Simulation summary

- zincblende gallium phosphide, O–H complex (O_P–Hᵢ), charge +1, spin 1/2, about Cs symmetry, nucleus: P with 4 Ga at 2.33 to 2.36 Å, 2.33 Å from the atom with the most spin, mean of 2 alike: HSE (remark: this charge is never the stable one; the isotropic part lacks core polarization) principal ³¹P hyperfine value (smallest in size) 29.7 MHz, principal ³¹P hyperfine value (middle in size) 33.1 MHz, principal ³¹P hyperfine value (largest in size) 77.0 MHz
- zinc-blende InP (F-43m), Si on P's site, charge 0, spin 1/2, about Cs symmetry, nucleus: P with 4 In at 2.56 to 2.57 Å, 4.2 Å from the atom with the most spin, mean of 2 alike: HSE (remark: sensitive to the k-mesh; the isotropic part lacks core polarization) principal ³¹P hyperfine value (smallest in size) -4.83 MHz, principal ³¹P hyperfine value (middle in size) -6.85 MHz, principal ³¹P hyperfine value (largest in size) 62.9 MHz